Simulation summary

According to r2SCAN, the (101) surface of ZnCoPdO4 in Imma (ending in half a plane of Co over Zn) has a vertical relaxation of surface cobalt (negative towards the centre of the slab) of -0.15 Å.

At the r²SCAN+rVV10 with HSE06 band edges level, the point defect F_Se in monoclinic CaCdSn₂Se₄ in P2/m (lattice site 2n, (x, y, z) = (0.25, 0.5, 0.24), synthesis conditions where the defect forms most readily) shows a formation energy in the +1 charge state with the Fermi level at the valence band maximum of 0.58 eV, a formation energy in the 0 charge state with the Fermi level at the valence band maximum of 0.85 eV and a formation energy in the -1 charge state with the Fermi level at the valence band maximum of 1.72 eV.

At the r2SCAN level, the (101) surface of BaRh2P2 in I4/mmm (ending in P over Rh) shows a vertical relaxation of surface phosphorus (negative towards the centre of the slab) of 0.04 Å.

According to HSE06, monoclinic TlReOCl₄ in C2/m has a theoretical 1L band gap of 1.10 eV.

At the HSE06 level, a nearest-neighbor Be_Ga–Ge_Ga pair in monoclinic Ga₂O₃ shows a (1+/0) thermodynamic transition level above the valence band edge of 0.84 eV and a (1+/0) thermodynamic transition level below the conduction band edge of 3.34 eV.

At the r²SCAN+rVV10 with HSE06 band edges level, the point defect Cl_Se in tetragonal La₁₀Se₁₉ in P4₂/n (2a (0.25, 0.25, 0.25)) shows a (1+/0) thermodynamic transition level above the valence band edge of 1.04 eV and a (1+/0) thermodynamic transition level below the conduction band edge of 0.01 eV.

At the HSE06 level, a nearest-neighbor O_N–V_Ga pair in GaN shows a (1+/0) thermodynamic transition level above the valence band edge of 0.85 eV, a (1+/0) thermodynamic transition level below the conduction band edge of 2.35 eV, a (0/1−) thermodynamic transition level above the valence band edge of 1.43 eV, a (0/1−) thermodynamic transition level below the conduction band edge of 1.77 eV, a (1−/2−) thermodynamic transition level above the valence band edge of 1.84 eV and a (1−/2−) thermodynamic transition level below the conduction band edge of 1.35 eV.

At the HSE06 level, the point defect Gd_Mg in LiNbO3-type MgTiO₃ (remark: further charges may be stable; 4f levels left out) shows a (1+/0) thermodynamic transition level above the valence band edge of 4.44 eV and a (1+/0) thermodynamic transition level below the conduction band edge of 0.68 eV.

According to r2SCAN, CuMnCrO4 in Imma has a net magnetization of 0.00 μB/atom.

At the r2SCAN level, the (100) surface of CuInSiS4 in I-4 (ending in half a plane of S over S, from the bulk band edges) shows a CBM depth below vacuum of 4.62 eV.

At the r²SCAN with HSE06 band edges level, the point defect V_Ba in B1 BaO shows a no. of unpaired e⁻ (charge 0) of 0.00, a no. of unpaired e⁻ (charge -1) of 1 and a no. of unpaired e⁻ (charge -2) of 0.00.

According to r²SCAN on a learned potential's paths, V_Sc migration in cubic Sc₄C₃ in I-43d (ion charge: 3, path: the easiest) has an activation barrier for hopping of 0.87 eV.

According to r2SCAN, the monoclinic CuNb₂O₆ (001) surface in P2₁/c (O termination above 2 O) has an E_surf of 0.90 J/m^2.

According to r2SCAN, the double perovskite Sr₂InTaO₆ (001) surface (2 O termination above InTa, from the bulk band edges) has a valence band maximum below the vacuum level of 6.31 eV.

According to r²SCAN+rVV10 with HSE06 band edges, Tb vacancy in CsTbZnSe3 in Cmcm (in the growth that favours it most) (remark: further charges may be stable) has a formation energy in the +3 charge state with the Fermi level at the valence band maximum of 2.05 eV, a formation energy in the +2 charge state with the Fermi level at the valence band maximum of 1.78 eV, a formation energy in the +1 charge state with the Fermi level at the valence band maximum of 1.68 eV, a formation energy in the 0 charge state with the Fermi level at the valence band maximum of 2.46 eV, a formation energy in the -1 charge state with the Fermi level at the valence band maximum of 3.18 eV and a formation energy in the -2 charge state with the Fermi level at the valence band maximum of 4.25 eV.

At the r2SCAN level, Ba2La3Si3O12F in P63/m shows an atomic volume of 15.1 Å³ per atom.

According to HSE06, Mg on Zn's site next to interstitial H in wurtzite ZnO in P63mc has a binding energy Eb (positive = bound) for (Mg_Zn–Hᵢ)¹⁺ formed from Mg_Zn⁰ + Hᵢ¹⁺ of 0.00 eV.

At the r2SCAN level, the monoclinic Al₂Ti₇O₁₅ (010) surface in C2/m (Al₂Ti₇O₁₅ termination above Al₂Ti₇O₁₅) shows an E_surf of 1.67 J/m^2.

According to HSE06, the point defect V_Y in orthorhombic Y₃ScO₆ in Cmc2₁ (Wyckoff site 8b, x = 0.2, y = 0.39, z = 0.05) has a (1−/3−) thermodynamic transition level above the valence band edge of 1.97 eV and a (1−/3−) thermodynamic transition level below the conduction band edge of 3.42 eV.

At the r²SCAN+rVV10 with HSE06 band edges level, the point defect Li_Cd in tetragonal ordered Mg₀.₅Cd₀.₅Te in P-4m2 (remark: further charges may be stable) shows a free-to-bound emission linewidth at 300 K (electron capture in charge state 0) of 0.39 eV.

According to r2SCAN, Ga migration by the interstitial mechanism in ZrO2 in P21/c (monoclinic, charge +1) has an energy barrier for migration along [1 0 1] of 2.65 eV and a three-dimensional diffusion barrier (upper limit) of 2.73 eV.

At the HSE06 level, a nearest-neighbor N_O–Cuᵢ pair in baddeleyite-type HfO₂ (remark: N_O–Cu_i(+5) may not be converged) shows a (5+/4+) thermodynamic transition level above the valence band edge of 0.87 eV and a (5+/4+) thermodynamic transition level below the conduction band edge of 4.82 eV.

According to r2SCAN, the orthorhombic Ba₅Nb₂O₁₀ (010) surface in Cmc2₁ (O termination above 2 Ba and O) has an E_surf of 0.71 J/m^2.

At the r²SCAN with HSE06 band edges level, the point defect Al_Si in barium tetragermanate-type BaSi₄O₉ in P321 (1a (0, 0, 0)) shows a no. of unpaired e⁻ (charge +1) of 0.00, a no. of unpaired e⁻ (charge 0) of 1 and a no. of unpaired e⁻ (charge -1) of 0.00.